Computed values

Crystal  Case  Method  Remark  Result
amorphous In-Ga-Zn-O (In:Ga:Zn = 1:3:6)  Zn atom (neighbours O at 1.89, 1.91, 2.12 and 2.15 Å; H at 1.71 Å; nearest metal Ga at 2.85 Å; 1.71 Å from the defect) at interstitial H (charge 0; as H on metal; nearest metals Zn at 1.7 Å, Zn at 1.7 Å, Ga at 2.5 Å, Zn at 2.9 Å and In at 3.4 Å)  LAK on r2SCAN geometries  a learned potential made the glass; the structure isn't a minimum in HSE06; this form is never the stable one in HSE06  l = 0 component of the spin population in the atom's PAW augmentation sphere -0.012 electrons; p contribution to the atom's net spin in its projector augmented-wave (PAW) sphere 0.003 electrons; d-orbital spin population in the atom's PAW sphere 0.088 electrons
the reaction CH2NH* → CHNH* + H* on Si-terminated tetragonal MoSi2(112)  -  rev-vdW-DF2  -  C–H distance in the transition state, breaking bond 1.63 Å; magnitude of the TS imaginary frequency with the slab atoms held fixed 849 cm^-1; transition-state net Bader charge of the adsorbate -1.36 e; ZPE(TS) − ZPE(reactant state) -0.16 eV
amorphous In-Ga-Zn-O (In:Ga:Zn = 1:4:1)  In atom (bonded to 5 O; 3.33 Å from the defect) at interstitial H (charge -1; as H on metal; nearest metals Ga at 1.6 Å, Zn at 2.5 Å, Ga at 2.7 Å, In at 2.9 Å and In at 3.3 Å)  LAK on r2SCAN geometries  such values missed their lab check, which had only other elements; a learned potential made the glass; usually not the lowest form at this charge  C_Q(¹¹⁵In) 208 MHz
amorphous Al2O3 surface at a coverage of 7.2 OH per nm²  surface O atom (bonded to 2 Al; accepting an H bond from N; 1.9 Å below the adsorbate-free surface's top heavy atom) beside reacted Ta(NMe2)5 (turned into C10H31N5Ta (with H from the slab, on O)), adsorption density 0.45 nm⁻²  r2SCAN+rVV10  one small patch, and a learned potential made the glass; the surface is metastable, as it has a lower form; other products may be lower  smallest bonded O–Al distance 1.73 Å; longest O-Al bond distance 1.75 Å; hydrogen-bond distance to the H of the donor N–H group 1.89 Å
the gas-phase ligand exchange Si(CH3)3(N(CH3)2) + Si2H6 → SiH(CH3)3 + CH3N(CH3)SiH2SiH3  -  transition-state theory with Eckart tunneling on ωB97M-V//ωB97X-D3(BJ)  not checked against measurements  log10(k∞/cm³ molecule⁻¹ s⁻¹) at 100 °C -33.1; log10(k∞/cm³ molecule⁻¹ s⁻¹) at 200 °C -29.5; log10(k∞/cm³ molecule⁻¹ s⁻¹) at 300 °C -27.0; log10(k∞/cm³ molecule⁻¹ s⁻¹) at 400 °C -25.3
gaseous Ru(PF3)2⁺  doublet, cation of: bis(trifluorophosphine)ruthenium  ωB97X-D3(BJ)  -  distance from the ruthenium centre to a ligand phosphorus atom 2.147 Å; ∠P–Ru–P 89 degrees
bare Cu(111)  reaction [C2H2O2]H* + RuO4 → [C2H2O2]ORuO2(OH)* at a full inhibitor layer of acetic acid (bound by AcOH → C2H3O2* + ½ H2; 6.7 per nm²), 1.48 nm² cell  r2SCAN+rVV10  not checked against measurements; from a constrained structure, not a true saddle; the adsorbed precursor is ionized, so this holds only at about one per cell  ETS − EIS, with the adsorbed state as initial state (IS) 0.19 eV
GeH4 adsorbed on Ru(0001) bearing a monolayer H overlayer in fcc hollows  0.99 intact molecules per nm²  r2SCAN+rVV10  -  adsorbate net charge from Bader analysis 0.00 e; adsorption-induced work function change -0.05 eV
monolayer MoTe2 with an adsorbed W_6 cluster  unreacted with the surface  PBEsol  the same calculation in r2SCAN+rVV10 missed its lab check; rests on an intact structure that is metastable against reacting with the surface  energy of the heaped or upright form less the flat-lying form -3.04 eV
Mo monomer on Ta(100)  -  PBEsol  the same calculation in r2SCAN+rVV10 missed its lab check on barriers  minimum activation energy for surface diffusion by hopping 1.402 eV
A-type La2O3  argon interstitial  r2SCAN with HSE06 band edges  the carriers may be the host's own; a lower state may be missing; the guest may have taken a host atom's site; r2SCAN misplaces the host's 4f levels; the host's gap may be too narrow; the carriers probably lie mostly on the host's atoms  (2+/0) CTL above the VBM 1.18 eV; (2+/0) CTL below the CBM 4.10 eV
reaction Cu(iPr-amd)* → Cu* + iPr-amd* on Al-terminated θ-CuAl2(001) precovered with 21.9 Cu per nm²  1.83 nm² cell, iPr-amd: N,N'-diisopropylacetamidinate  RPBE//rev-vdW-DF2  the saddle has no imaginary mode on a rigid slab; the surface itself rearranges; counts from the reactant's rearranged layer; the layer is metastable  saddle-point energy with respect to the gaseous reactant -2.20 eV; transition-state energy relative to that on the clean surface, both referenced to the gas phase -0.10 eV
CH3CH2CH3 on Si-terminated TaSi2(10-12)  -  r2SCAN+rVV10//rev-vdW-DF2  the same calculation in rev-vdW-DF2 missed its lab check  adsorbate binding energy (negative = attractive) -0.33 eV; ΔE_form (ref. CH4(g) and H2(g)) 1.18 eV
regular O atom near the a-HfO2/a-In2O3 interface  5.5 Å into the amorphous HfO2 from interface 2, total charge +1, reaction: O-H → H on another O, sought towards the channel's middle  HISS + transition-state theory with a kT/h prefactor  one path at one site in one model; the reactants have a lower arrangement; not checked against measurements  common logarithm of the forward rate coefficient in s⁻¹, with zero-point correction, at 125 °C 10.5; common logarithm of the forward rate coefficient in s⁻¹, with zero-point correction, at 400 °C 11.7
gaseous Cu(acac)2  10 Pa in 100 Pa of N2, acac: acetylacetonate  unimolecular rate theory on ωB97M-V//PBE0-D3(BJ)  this method missed its lab check on main-group rates  log10 of the upper-bound overall first-order rate of one-step unimolecular decomposition in s⁻¹ at 100 °C -18.4; log10 of the upper-bound overall first-order rate of one-step unimolecular decomposition in s⁻¹ at 200 °C -11.2; log10 of the upper-bound overall first-order rate of one-step unimolecular decomposition in s⁻¹ at 300 °C -6.0; log10 of the upper-bound overall first-order rate of one-step unimolecular decomposition in s⁻¹ at 400 °C -2.1; T at which k_uni,max = 0.01 s⁻¹ (upper bound, all one-step unimolecular decomposition channels) 405 °C
amorphous InGaZnO4 with a low mass density of 4.75 g cm⁻³  Ga atom (bonded to 4 O; 3.43 Å from the defect) at interstitial H (charge -1; as H on metal; nearest metals Ga at 1.5 Å, In at 3.0 Å, Ga at 3.2 Å, Ga at 3.4 Å and Ga at 3.5 Å)  HSE06 on r2SCAN geometries  such values missed their lab check; a learned potential made the glass; usually not the lowest form at this charge  ⁷¹Ga NMR quadrupolar coupling parameter C_Q -16.4 MHz